orthorhombic ZrSn₂ in Fddd, (0 1 0) facet, thickness t = 12.1 Å | GGA-PBE | vacuum work function: 4.35 eV
VCrP2Se8 in C2, sheet, 1 layer | DFT-LDA | vacuum work function: 5.17 eV
RuCoSi2 in P21, (001) surface, 9.1 Å film | GGA-PBEsol | vacuum work function: 4.57 eV
tetragonal CsMnP in P4/nmm, (1 0 0) facet, thickness t = 9.5 Å | GGA-PBEsol | vacuum work function: 2.19 eV